DFT results

Formula; Case; Theory; Remark; Result
NiSi2 film grown by thermal ALD from sequential Ni(CH2CHCH2)2 and SiH3Cl exposures, in that order, on Si-terminated NiSi2(111); doses: 10 Pa for 2 s then 100 Pa for 10 s, with 5 s purges; a mean-field microkinetic model on rev-vdW-DF2 (worse than guessing on published processes); "this model missed its lab check; growth from the precursor alone may be false; the model has no sink for the precursor's carbon, so any that stays limits growth; saturation is unsure, as dense layers rebuild the surface; unlimited, CVD-like growth from an endless supply of gas, off the film's composition, with solid C favoured"; "net per-cycle Ni growth at 300 °C 8.5 atoms/nm²; net per-cycle Si growth at 300 °C 0.37 atoms/nm²; net per-cycle Ni growth at 400 °C 800 atoms/nm²; net per-cycle Si growth at 400 °C 13 atoms/nm²"
AB-type thermal ALD of Ni2Si (A = NiCl2, B = Si3H8) on the Ni-terminated δ-Ni2Si(100) surface in the b < a < c cell setting; doses: 10 Pa for 2 s then 100 Pa for 10 s, with 5 s purges; a mean-field microkinetic model on optB88-vdW//rev-vdW-DF2 (worse than guessing on published processes); "this model missed its lab check; growth from the precursor alone may be false; some by-products' volatility is assumed; saturation is unsure, as dense layers rebuild the surface; unlimited, CVD-like growth from an endless supply of gas, off the film's composition, with solid NiCl2 favoured; the amount may depend on the film's assumed reach"; "net per-cycle Ni growth at 200 °C 30 atoms/nm²; net per-cycle Si growth at 200 °C 60 atoms/nm²; net per-cycle Ni growth at 300 °C 46 atoms/nm²; net per-cycle Si growth at 300 °C 92 atoms/nm²"
thermal ALD of NiSi on Ni/Si-terminated NiSi(111) from Ni(CH2CHCH2)2, then SiH3CH3; doses: 10 Pa for 2 s then 100 Pa for 10 s, with 5 s purges; a mean-field microkinetic model on r2SCAN+rVV10//rev-vdW-DF2 (worse than guessing on published processes); "this model missed its lab check; growth from the precursor alone may be false; the model has no sink for the precursor's carbon, so any that stays limits growth; self-limited growth, off the film's composition, with solid C favoured; the amount may depend on the film's assumed reach; the precursor alone deposits more if its residues can form a compound"; "net per-cycle Ni growth at 400 °C 26 atoms/nm²; net per-cycle Si growth at 400 °C 39 atoms/nm²"